- Hf2Nb7C6 in P1: HSE03 (remark: doubtful: it includes the strain energy of another functional's geometry) energy of mixing from Hf3C2 and Nb3C2 in the R-3m structure -20.17 meV/atom